| compound | system | functional | As–In distance for the bond formed in the reaction, in the product [Å] | H–As distance for the bond formed in the reaction, in the product [Å] |
|---|---|---|---|---|
| adsorbate-free InAs(110) | reaction AsH2C(CH3)3(g) → AsHC(CH3)3* + H* (dissociative adsorption; AsHC(CH3)3 goes to the In atom and H to the As atom) at two bonded surface atoms (bare In and bare As), A = 1.57 nm² per surface cell | r2SCAN+rVV10 | 2.63 | 1.51 |